Formula	Symmetry	System	Theory	Remark	Result
KNbO3 with the perovskite structure	-	epitaxial (001) film at -2% misfit strain, P4mm symmetry, apc ≤ bpc, single-domain state at 0 K, strain held fixed	r2SCAN+rVV10 with PBEsol's Born charges and ε∞	this method missed its lab check; the cell is polar, so this may be a frozen ferroelectric's response	permittivity between fields of ±1 MV/cm (normal to the film) 14.4; polarization induced by 1 MV/cm (normal to the film, in the stiffer sense) 1.19 μC/cm²; energy density stored at 1 MV/cm (normal to the film, in the stiffer sense) 0.59 J/cm³
product complex of the gas-phase ligand exchange Ir(acac)(cod) + AlH3 → IrH(cod) + AlH2(acac)	-	singlet; acac: acetylacetonate, cod: 1,5-cyclooctadiene	ωB97X-D3(BJ)	-	entropy at 298 K and 1 bar relative to the separated reactants -153.2 J/(mol K); Ir-Al distance (additional bond between the two reactants) 2.41 Å; Ir-Al Mayer bond order (additional bond between the two reactants) 0.77; Ir-H distance (additional bond between the two reactants) 1.66 Å; Ir-H Mayer bond order (additional bond between the two reactants) 0.67; total Hirshfeld charge on the first reactant's atoms -0.03 e
orthorhombic Al3Ni5	Cmmm	Ni-rich by 0.2 at.%, lattice parameter a smaller than b	r2SCAN + dilute-defect thermodynamics	this method missed its lab check on diffusion in compounds; a lower form of the defect may exist	effective activation energy at 300 °C of diffusion by the Ni antisite-vacancy pair, formation plus migration (along c) 2.90 eV
the aqueous cleavage of the Si-O bond of Si(OSiH3)3-OSiH3 (a cluster model of SiO2) by HF2⁻	-	3 further explicit waters, etchant at 1 mol/L, associative path	ωB97M-V/C-PCM//B3LYP-D4	this method missed its lab check; the vibrations don't confirm a saddle	Gibbs energy of the second transition state relative to the separated reactants (H transfer, 25 °C) 50.7 kJ/mol
*Hf(NH2)Cl4 → *Hf(NH2)Cl3 + *Cl on the Hf/N-terminated HfN(100) facet	-	-	r2SCAN+rVV10//rev-vdW-DF2	the same calculation in rev-vdW-DF2 missed its lab check; the program warned about an electronic state	activation barrier from the adsorbed reactant 0.73 eV
SiO2 glass	-	one Xe atom, lowest-energy site in one cell, centered 3.63 Å from the nearest atom of the pristine glass, shortest contact Xe–O 3.64 Å	r2SCAN+rVV10	not checked against measurements; a learned potential made the glass	solution energy (from the free gas, negative if bound) -0.38 eV; zero-point correction to the solution energy 0.00 eV
O diffusion into the Al/Sc-terminated Al3Sc(111) surface	-	4.6 at./nm² of adsorbed O (4 per simulation cell), weakest-bound atom migrating from the shallower (≤ 2.15 Å) to the deeper (2.15–4.3 Å) subsurface region, most stable site in each, others as surface spectators	RPBE on rescaled rev-vdW-DF2 geometries	not checked against measurements; a lower route may have been missed	overall barrier (without zero-point energy) 1.11 eV
conversion of the ring species cyclo[CCCH2CH2CHCHCHCH2]* to cyclo[CCCH2CH2CCHCHCH2]* with release of H* onto Rh(211)	-	-	RPBE//rev-vdW-DF2	-	activation barrier from the adsorbed reactant 1.23 eV
gas-phase dissociative ionization e⁻ + Ru(PhEt) → Ru⁺ + PhEt + 2 e⁻	-	PhEt: ethylbenzene	PBE0-D3(BJ)//ωB97X-D3(BJ)	not checked against measurements; an atom's spin-orbit lowering may be too small	thermochemical threshold energy at 0 K 9.11 eV
amorphous InGaZnO4 (cooled at 3 K/ps)	-	O atom (bonded to 2 In, 1 Ga and 1 Zn; 3.16 Å from the defect) at an O vacancy (charge 0; the missing O was bonded to 3 In; nearest metals In at 1.7 Å, In at 2.1 Å, In at 2.4 Å, Ga at 2.9 Å and Ga at 3.5 Å)	r²SCAN	not checked against measurements; a learned potential made the glass; with the core hole its sign may differ	initial-state O 1s binding-energy shift (relative to its element's mean in the defect-free film) 0.25 eV; initial-state O 1s binding-energy shift (relative to the same atom without the defect) 0.04 eV
Pca21-phase Hf0.5Zr0.5O2 doped with 6.25% La and 3.12% Ge (cation-site basis) and containing 1.56% compensating O vacancies (O-site basis)	-	stress-free, Zr15Hf14La2GeO63 SQS supercell, one configuration	r2SCAN+rVV10	-	mean Born effective charge of La 4.31 e; mean Born effective charge of Hf 5.21 e; mean Born effective charge of Zr 5.31 e; mean Born effective charge of Ge 3.87 e; mean Born effective charge of O -2.62 e
gaseous AlHI	-	name: hydridoiodoaluminium	CCSD(T)//ωB97X-D3(BJ)	-	adiabatic ionization energy 7.11 eV
layered hexagonal (held flat) Al0.67Sc0.33N with B on 4.17% of the cation sites	-	stress-free, one quasi-random Al30Sc16B2N48 cell	r2SCAN+rVV10	not checked against measurements	lattice constant a 3.400 Å; lattice constant c 4.342 Å
surface reaction SiHCl3(a) → SiCl3(a) + H(a) on the Si termination of TiSi(210) (unit cell axes b < c < a)	-	-	optB88-vdW//rev-vdW-DF2	not checked against measurements	reaction energy (each species adsorbed separately) -0.41 eV
ZnF2 bulk phase	P42/mnm	etch reaction ZnF2(s) + HBr(g) → ZnFBr(g) + HF(g)	RPBE//r2SCAN+rVV10	only r2SCAN+rVV10 has a lab check's verdict	overall reaction energy per atom removed 0.48 eV
Al self-diffusion along the Σ11 (332)[1-10] symmetric tilt grain boundary in fcc Al	-	-	r²SCAN	this method missed its lab check	migration barrier of the Al vacancy (along [1-10]) 0.41 eV; migration barrier of the Al vacancy (along [11-3]) 0.72 eV; migration barrier of the Al self-interstitial (along [1-10]) 0.50 eV
orthorhombic Al6Re	Cmcm	Al–Re vacancy pair	PBEsol + transition-state theory with r2SCAN vibrations	the same calculation in r2SCAN missed its lab check on diffusion in compounds; a lower path may exist; may depend on the cell's size	log10 of the defect's own diffusion coefficient in cm²/s at 300 °C (along b) -31.6
clean (110) facet of W	-	reaction HfCl4 → HfCl3* + Cl* at a full inhibitor layer of tris(dimethylamino)(methyl)silane (bound by SiMe(NMe2)3 → SiC5H15N2* + C2H6N*; 1.3 per nm²), 1.48 nm² supercell, gas pressure 10 Pa	transition-state theory on r2SCAN+rVV10	not checked against measurements; a higher saddle may lie on the way; a product has no bond to the surface, and might desorb; from a constrained structure, not a true saddle; other bonds change too; the inhibitors move aside, over an unknown barrier; the top may be a constrained point on the way into the layer; with estimated vibrations	log10 of the reverse rate constant in s⁻¹ (250 °C) -2.1
single Pd atom on free-standing graphene with a V_C monovacancy, 4% biaxial tensile strain	-	-	HSE06+rVV10 on r2SCAN+rVV10 geometries	the same calculation in r2SCAN+rVV10 missed its lab check	binding energy (at its deepest site, against the free atom, positive if bound) 6.04 eV; energy relative to an adatom on the pristine sheet (at its deepest site) -4.60 eV
Ge dangling bond back-bonded to three Ge atoms near the GeO2/Ge(111) interface	-	in the germanium, 1.0 Å away from interface 1	HSE06	one site in one model; shallow levels aren't counted	stable charge with the Fermi level at the VBM of Ge 0.00 e; stable charge with the Fermi level at the CBM of Ge -1 e
surface reaction H2* + I* → HI* + H* on the Si-terminated TaSi2(10-12) surface	-	-	optB88-vdW//rev-vdW-DF2	the same calculation in rev-vdW-DF2 missed its lab check; the surface itself rearranges	activation barrier from the separately adsorbed reactants 1.38 eV
O vacancy in amorphous In–Zn–O with a cation ratio In:Zn of 1:1	-	independent structural model 6 with 162 atoms	DD-PBE0 + transition-state theory with r2SCAN prefactors	a learned potential made the glass; not checked against measurements	log10 of the defect's diffusivity in cm²/s (charge +2, at 100 °C) -18.5; log10 of the defect's diffusivity in cm²/s (charge +2, at 200 °C) -15.1; log10 of the defect's diffusivity in cm²/s (charge +2, at 300 °C) -12.9; log10 of the defect's diffusivity in cm²/s (charge +2, at 400 °C) -11.4
antipolar Pbca ZrO2 (211) slab in vacuum (3 cation layers)	-	pristine surface, indexed using lattice parameters 10.1, 5.3 and 5.1 Å	r2SCAN+rVV10	not checked against measurements; the k-mesh can miss a band edge	ionisation energy (mean of both faces) 7.02 eV; electron affinity (mean of both faces) 3.08 eV; theoretical band gap (counting any surface states) 3.94 eV
isolated neutral Fe–I atom pair	-	stationary Fe atom bombarded by I at the stated lab energy, classical treatment, repulsive wall only, lowest state found	scalar-relativistic r2SCAN	not checked against measurements	nuclear stopping cross section (at 327 eV) 621 eV Å²; nuclear stopping cross section (at 982 eV) 1170 eV Å²; nuclear stopping cross section (at 3272 eV) 2090 eV Å²; nuclear stopping cross section (at 9817 eV) 3320 eV Å²
monoclinic AlAu	P21/m	-	r2SCAN+SOC	not checked against measurements	ballistic conductance per area (across the (111) plane) 0.530 ×10¹⁵ S/m²; ballistic conductance per area (mean over all planes) 0.539 ×10¹⁵ S/m²
Al7BN8	Cm	Zr on Al's site, an ordered alloy, on the 4b site with 4 N neighbours at a mean 1.90 Å	DD-RSH-CAM	the carriers may be the host's own; a charge may not be stable; a further charge may be stable; this method missed its lab check	lowest stable charge -3 e
gas-phase reaction BeCl2 → BeCl + Cl	-	-	a collision-limit estimate on PBE0-D3(BJ)	not checked against measurements	log10 of an upper bound on the high-pressure rate constant in s⁻¹ (200 °C) -41.5; log10 of an upper bound on the high-pressure rate constant in s⁻¹ (300 °C) -31.4; log10 of an upper bound on the high-pressure rate constant in s⁻¹ (400 °C) -24.2
a-In–Ga–Zn–O with cation ratio In:Ga:Zn = 1:4:1	-	O atom (bonded to 1 In and 2 Ga; 2.85 Å from the defect) at an O vacancy holding one H (charge +1; as H on metal; the missing O was bonded to 1 In and 2 Ga; nearest metals Ga at 1.9 Å, In at 2.5 Å, Ga at 2.9 Å, Ga at 2.9 Å and Ga at 3.3 Å)	r²SCAN	not checked against measurements; a learned potential made the glass; without the cell's charged background, about 0.2 eV higher per unit of positive charge; with the core hole its sign may differ	initial-state O 1s binding-energy shift (relative to its element's mean in the defect-free film) -0.27 eV; initial-state O 1s binding-energy shift (relative to the same atom without the defect) 0.18 eV
C14 Laves phase Au2K	-	r²SCAN geometry	r2SCAN + Boltzmann transport with a constant mean free path	this method missed its lab check	ordinary weak-field Hall coefficient at 295 K (negative if electron-like) (field along a) -0.719 ×10⁻¹⁰ m³/C; ordinary weak-field Hall coefficient at 295 K (negative if electron-like) (field along c) -5.10 ×10⁻¹⁰ m³/C; ordinary weak-field Hall coefficient at 295 K (negative if electron-like) (averaged over directions) -2.18 ×10⁻¹⁰ m³/C
hcp Co	-	substitutional palladium	RPBE	this method missed its lab check	change in formation energy at a hydrostatic volume change of -1.5% 102 meV; change in formation energy at a hydrostatic volume change of +1.5% -97 meV; change in formation energy at -2% biaxial strain in the (001) plane 223 meV; change in formation energy at +2% biaxial strain in the (001) plane -198 meV; change in formation energy at -1% strain under uniaxial stress along [100] 31 meV; change in formation energy at +1% strain under uniaxial stress along [100] -28 meV
Mo(NtBu)2(NMe2)2 adsorbed on Si0.5Ge0.5(100)-(2×1), with one H on each dimer atom	-	intact molecule, surface coverage 0.41 nm^-2	RPBE-D3//r2SCAN+rVV10	not checked against measurements; one random arrangement of the alloy	adsorption energy (negative if bound) -0.66 eV
amorphous Ta2O5 with 4.7 OH per nm²	-	reaction [C2H3O2]* + MoO2Cl2 → Cl* + [C2H3O2]MoO2Cl* at a full inhibitor layer of acetic acid (bound by AcOH + OH* → C2H3O2* + H2O; 3.9 per nm²), less one molecule per cell,, 1.27 nm² cell	HSE06-D3(BJ)//r2SCAN+rVV10	not checked against measurements; in the adsorbed product the ligand only bridges to the surface; one patch of a glass that a learned potential made; the slab has a lower form	reaction energy (from the separated reactants to the adsorbed products) -1.30 eV